First-principles data

CuHCl2F [Pnma], bands: r2scan by r2SCAN -> width W of the frontier d bands 1.59 eV, strongest hopping in the frontier d bands 0.163 eV, spread of the frontier d orbitals' levels 0.00 eV
CsCuCl₃ [C2/c, no. 15], bands: r2scan by r2SCAN -> width W of the frontier d bands 0.43 eV, strongest hopping in the frontier d bands 0.049 eV, spread of the frontier d orbitals' levels 0.00 eV
K₂NaMoF₆ [Fm-3m, no. 225], bands: r2scan by r2SCAN -> width W of the frontier d bands 0.16 eV, strongest hopping in the frontier d bands 0.018 eV, spread of the frontier d orbitals' levels 0.00 eV
LiLa₂FeO₆ [R-3, no. 148] by PBEsol -> width W of the frontier d bands 0.91 eV, strongest hopping in the frontier d bands 0.081 eV, spread of the frontier d orbitals' levels 0.00 eV
Ca₂FeO₄ [P2₁/c, no. 14] by PBEsol -> width W of the frontier d bands 4.73 eV, strongest hopping in the frontier d bands 0.642 eV, spread of the frontier d orbitals' levels 2.45 eV
perovskite KCoF3 [Pm-3m], bands: r2scan by r2SCAN -> width W of the frontier d bands 3.19 eV, strongest hopping in the frontier d bands 0.298 eV, spread of the frontier d orbitals' levels 1.76 eV
Cs2CrI4 [Cmce], bands: r2scan by r2SCAN -> width W of the frontier d bands 2.83 eV, strongest hopping in the frontier d bands 0.306 eV, spread of the frontier d orbitals' levels 1.44 eV
V₄SeS₈I₄ [P4/nmm, no. 129], bands: pbesol by PBEsol -> width W of the frontier d bands 0.70 eV, strongest hopping in the frontier d bands 0.114 eV, spread of the frontier d orbitals' levels 0.00 eV
K2NiF4-type Sr₂VO₄ by PBEsol -> width W of the frontier d bands 2.28 eV, strongest hopping in the frontier d bands 0.262 eV, spread of the frontier d orbitals' levels 0.13 eV
RbVCl₃ [P6₃/mmc, no. 194] by PBEsol -> width W of the frontier d bands 3.20 eV, strongest hopping in the frontier d bands 0.638 eV, spread of the frontier d orbitals' levels 1.25 eV
beta-TiCl₃, bands: r2scan by r2SCAN -> width W of the frontier d bands 3.79 eV, strongest hopping in the frontier d bands 0.681 eV, spread of the frontier d orbitals' levels 1.74 eV
LiVSi2O6 [C2/c], bands: r2scan by r2SCAN -> width W of the frontier d bands 0.77 eV, strongest hopping in the frontier d bands 0.231 eV, spread of the frontier d orbitals' levels 0.22 eV